{"compound": "Hf3ZrFe4Cu2", "space_group": "No. 1", "method": "HSE", "remark": "doubtful: it includes the strain energy of another functional's geometry", "formation energy [eV per atom]": 0.5}
{"compound": "Cd3Hg2S2Te3", "space_group": "No. 8", "method": "GGA-PBEsol", "formation energy [eV per atom]": -0.3}
{"compound": "TaRhCu4", "space_group": "No. 216", "method": "HSE", "formation energy [eV per atom]": -0.1}
{"compound": "CeRh2B2C", "space_group": "No. 139", "method": "r²SCAN", "formation energy [eV per atom]": -0.7}
{"compound": "Cd2HgS2Te", "space_group": "Imm2", "method": "r²SCAN", "formation energy [eV per atom]": -0.6}
{"compound": "Ni2PtAgCu4", "space_group": "No. 25", "method": "r2SCAN+rVV10", "formation energy [eV per atom]": 0.0}
{"compound": "La2ZnGa2", "space_group": "No. 12", "method": "HSE", "remark": "doubtful: it includes the strain energy of another functional's geometry", "formation energy [eV per atom]": -0.6}
{"compound": "Hf2NiZnN", "space_group": "P4/nmm", "method": "GGA-PBEsol", "formation energy [eV per atom]": -0.9}
{"compound": "MoVPtWSe8", "space_group": "No. 3", "method": "rev-vdW-DF2", "formation energy [eV per atom]": -0.4}
{"compound": "MgO2", "space_group": "Pa-3", "method": "r2SCAN+rVV10", "remark": "doubtful: it includes the strain energy of another functional's geometry", "formation energy [eV per atom]": -2.0, "lab value": "formation enthalpy -148.9 kcal/mol (298 K)"}
{"compound": "Mo3AsP2", "space_group": "R32", "method": "SevenNet-l3i5 (machine-learned potential)", "formation energy [eV per atom]": -0.5}
{"compound": "La2YIn3Te6", "space_group": "No. 12", "method": "r²SCAN", "formation energy [eV per atom]": -1.2}
{"compound": "Sc3BiTe2", "space_group": "No. 139", "method": "GGA-PBEsol", "formation energy [eV per atom]": -1.0}
{"compound": "HfZr2Ga2", "space_group": "No. 127", "method": "GGA-PBEsol", "formation energy [eV per atom]": -0.6}
{"compound": "LaY6LuSi8", "space_group": "No. 8", "method": "optB88-vdW", "remark": "doubtful: it includes the strain energy of another functional's geometry", "formation energy [eV per atom]": -0.8}
{"compound": "SrMg2I6", "space_group": "No. 12", "system": "sheet, 1 ML", "method": "rev-vdW-DF2", "formation energy [eV per atom]": -1.5}
{"compound": "ScNi2Pt2Au", "space_group": "No. 44", "method": "DFT-LDA", "remark": "doubtful: it includes the strain energy of another functional's geometry", "formation energy [eV per atom]": -0.5}
{"compound": "Hf2Ga2Al", "space_group": "Fdd2", "method": "HSE", "remark": "doubtful: it includes the strain energy of another functional's geometry", "formation energy [eV per atom]": -0.6}
{"compound": "1T''-VTe2", "space_group": "C2/m", "method": "rev-vdW-DF2", "formation energy [eV per atom]": -0.3}
{"compound": "Cs2TlVSe4", "space_group": "No. 121", "method": "HSE", "formation energy [eV per atom]": -1.0}
{"compound": "ScHfAu4", "space_group": "No. 12", "method": "optB88-vdW", "remark": "doubtful: it includes the strain energy of another functional's geometry", "formation energy [eV per atom]": -0.8}
{"compound": "Ti3MoAlCo", "space_group": "No. 38", "method": "optPBE-vdW", "remark": "doubtful: it includes the strain energy of another functional's geometry", "formation energy [eV per atom]": -0.3}
{"compound": "Zr4OsRu3Fe4Sn4", "space_group": "No. 215", "method": "r²SCAN", "formation energy [eV per atom]": -0.3}
{"compound": "Ca2Mg2Ag5Au3In4", "space_group": "Cm", "method": "GGA-PBEsol", "formation energy [eV per atom]": -0.3}
{"compound": "TaNi2Al5", "space_group": "No. 139", "method": "PET-OMat-S (machine-learned potential)", "formation energy [eV per atom]": -0.5}
{"compound": "Cr3Al4", "space_group": "No. 139", "method": "PET-OMat-S (machine-learned potential)", "formation energy [eV per atom]": -0.1}
{"compound": "Ca2MoAgO6", "space_group": "No. 12", "method": "rMS-RPBEl", "remark": "doubtful: it includes the strain energy of another functional's geometry", "formation energy [eV per atom]": -1.9}
{"compound": "La3Pd2Sn4", "space_group": "C2/m", "method": "HSE", "remark": "doubtful: it includes the strain energy of another functional's geometry", "formation energy [eV per atom]": -1.0}
{"compound": "Ba3SrIr2O8", "space_group": "No. 38", "method": "GGA-PBEsol", "formation energy [eV per atom]": -2.0}
{"compound": "W4Se5Te3", "space_group": "Cm", "method": "MACE-MPA-0+D3(BJ) (machine-learned potential)", "formation energy [eV per atom]": -0.4}
{"compound": "K2ScSbTe4", "space_group": "No. 10", "method": "DFT-LDA", "formation energy [eV per atom]": -0.9}
{"compound": "MnP-type NiSi", "space_group": "No. 62", "method": "DFT-LDA", "remark": "doubtful: it includes the strain energy of another functional's geometry", "formation energy [eV per atom]": -0.6, "lab value": "formation enthalpy -89.6 kJ/mol (298 K)"}